Al(CH3CH(CH2)CH3)3 adsorbed on Al-terminated RuAl(100) precovered with 1.9 tmm per nm² (1.61 nm² cell, tmm: trimethylenemethane) was studied in rev-vdW-DF2, where its largest Al-C bond length inside the adsorbate equals 2.00 Å and its longest carbon-carbon bond length in the adsorbate equals 1.54 Å.
The band of the rock of CH3 bonded to N (mixed with the antisymmetric deformation of CH3 bonded to N; the highest in wavenumber of 3 such; 3 modes per cell) at the reacting site after the step Mg-O-H* + Hf(NMe2)4 → Mg-O-Hf(NMe2)3* + HNMe2 (earlier: MgCp2 binds at O-H and loses Cp as CpH, then H2O replaces the grafted group's Cp with OH, releasing CpH) on SiO2(101) (α-cristobalite, 4.9 single silanols/nm²) (1.6 nm² cell) was studied in r²SCAN+rVV10 (remark: not checked against measurements; the product may have lower forms), where its infrared band strength per cell for out-of-plane polarisation equals 22 km/mol.
The band of the O-H stretch of OH bonded to two Al (the higher in wavenumber of 2 such; 3 modes per cell) at the reacting site before the step O-H* + SiPh(OMe)3 → O-SiPh(OMe)2* + MeOH on hydroxylated α-Al2O3(0001), with 15.3 bridging OH per nm² (1.4 nm² cell) was studied in DFT-PBEsol, where its average length of the stretching bonds equals 0.968 Å.
Within DFT-r2SCAN, an O atom (bonded to 4 In; 3.56 Å from the defect) (the lower in coupling of 2 such) at an O vacancy (charge 0; the missing O was bonded to 2 In and 1 Ga; nearest metals In at 1.9 Å, In at 2.1 Å, Ga at 2.1 Å, In at 3.4 Å and In at 3.5 Å) in amorphous In-Ga oxide (In:Ga = 3:1) (remark: such values missed their lab check; a learned potential made the glass; it may ionize in a larger cell) is found to have an electric quadrupole coupling constant C_Q of the O-17 nucleus of -2.39 MHz and an EFG asymmetry parameter η of 0.26.